## LaCl2(CO) + Cl⁻ channel of DEA to gaseous LaCl3(CO)
r²SCAN-D4//ωB97X-D3(BJ) results
remark: not checked against measurements
thermochemical threshold energy at 0 K: 1.12 eV

## gas-phase dissociative electron attachment e⁻ + Bi(NMe2)3 → Bi(NMe2)2⁻ + NMe2
CCSD(T)//ωB97X-D3(BJ) results
remark: not checked against measurements
thermochemical threshold energy at 0 K: 0.65 eV